Calculated properties

CsIF6 [R-3], (11-20) slab, 16.2 Å film by DFT-PBEsol → E_vac − E_CBM 3.6 eV
Ir-Co-Pt-Al compound Ir2Co3PtAl2 [Pmmm] by hybrid DFT (HSE06) → calculated energy band gap 0.0 eV